Computed values

monoclinic ordered Mg$_{0.5}$Zn$_{0.5}$SiN$_2$ (Pc), biaxially strained by -1% in the (001) plane / GGA-PBE / hole mass (harmonic mean over directions): 1.116 m_e / energy relative to the unstrained cell: 2.352 meV/atom / mean in-plane stress, positive in tension: -3.397 GPa
tetragonal ordered Hf$_{0.5}$Zr$_{0.5}$CO$_4$ (I$\bar{4}$m2), pressure: 3 GPa / GGA-PBEsol (remark: doubtful: the k-points may have missed a band edge, or a crossing of bands) / hole mass (harmonic mean over directions): 2.130 m_e
hexagonal ScTlS$_2$ (P6$_3$/mmc), sheared by +3.6% between the [0001] and [1$\bar{1}$00] axes / r²SCAN / hole mass (harmonic mean over directions): 0.349 m_e / energy relative to the unstrained cell: 2.490 meV/atom / shear stress: 0.941 GPa
tetragonal BaZrO$_2$Cl$_2$ (P4mm), pressure: 16 GPa / GGA-PBE (remark: doubtful) / hole mass (harmonic mean over directions): 1.486 m_e
monoclinic Na$_4$PbO$_3$ (Cc) / LDA / hole mass (harmonic mean over directions): 3.698 m_e
monoclinic YInGa$_2$N$_4$ (Cm) / GGA-PBE / hole mass (harmonic mean over directions): 0.593 m_e
trigonal Ga$_2$AlN$_3$ (P3m1) / PW91 / hole mass (harmonic mean over directions): 0.610 m_e
trigonal ordered Cd$_{0.25}$Zn$_{0.75}$S (P3m1), biaxially strained by +2% in the (0001) plane / GGA-PBEsol / hole mass (harmonic mean over directions): 0.446 m_e / energy relative to the unstrained cell: 6.297 meV/atom / mean in-plane stress, positive in tension: 2.538 GPa